K(F2)2(HF2) in C2/m, #12 by r²SCAN shifted to the HSE06 gap → refractive index n along [010] at λ = 589 nm 1.28, refractive index at 589 nm normal to the ab plane 1.29, refractive index for 589 nm light polarised parallel to the a-axis 1.77
LiZnP3O9 in P212121, #19 by r²SCAN shifted to the HSE06 gap → refractive index for 589 nm light polarised parallel to the a-axis 1.63, refractive index n along [010] at λ = 589 nm 1.63, refractive index along the c axis at 589 nm 1.64
Na3SF in Pnma, #62 by r²SCAN shifted to the HSE06 gap → refractive index for 589 nm light polarised parallel to the a-axis 1.81, refractive index n along [010] at λ = 589 nm 1.80, refractive index along the c axis at 589 nm 1.80
Na2NpO3 in C2/m, #12 by r²SCAN shifted to the HSE06 gap → refractive index at 589 nm normal to the ab plane 1.78, refractive index at 589 nm for light polarized at 22° to b 1.93, RI at 589 nm (vibration direction 22° from a) 1.96
Mn3Cr2Sb(PO4)6 in P1, #1 by r²SCAN+U shifted to the HSE06 gap → refractive index at 589 nm for light polarized at 46° to b 1.51, RI at 589 nm (vibration direction 45° from a) 1.62, refractive index n for 589 nm light polarised at 30° to the c axis 1.97
SrNF in C2/m, #12 by r²SCAN shifted to the HSE06 gap → refractive index at 589 nm normal to the ab plane 1.76, refractive index n along [010] at λ = 589 nm 2.40, refractive index for 589 nm light polarised parallel to the a-axis 3.46
Na5BiO5 in C2/m, #12 by r²SCAN shifted to the HSE06 gap → RI at 589 nm (vibration direction 9° from a) 1.93, refractive index n along [010] at λ = 589 nm 1.94, refractive index n for 589 nm light polarised almost normal to the a–b plane 1.96
RbNbOCl4 in C2 by r²SCAN+rVV10 shifted to the HSE06 gap → refractive index n along [010] at λ = 589 nm 1.91, refractive index n for 589 nm light polarised at 34° to the c axis 2.03, RI at 589 nm (vibration direction 15° from a) 2.06
C8H6ClNO in P21/c, #14 by r²SCAN+rVV10 shifted to the HSE06 gap → RI at 589 nm (vibration direction 29° from a) 1.56, refractive index n along [010] at λ = 589 nm 1.85, refractive index n for 589 nm light polarised at 27° to the c axis 2.10
RbScPuBr6 in P-31c, #163 by r²SCAN+rVV10 shifted to the HSE06 gap → n(E ⊥ c) at 589 nm 1.76, refractive index along the c axis at 589 nm 1.89
C7H7ClN2 in P-1, #2 by r²SCAN+rVV10 shifted to the HSE06 gap → RI at 589 nm (vibration direction 46° from a) 1.57, refractive index n for 589 nm light polarised at 21° to the c axis 1.86, refractive index at 589 nm for light polarized at 42° to b 2.08
ordered Cs0.5Rb0.5H in P4/mmm, #123 by r²SCAN+rVV10 shifted to the HSE06 gap → n(E ⊥ c) at 589 nm 1.72, refractive index along the c axis at 589 nm 1.71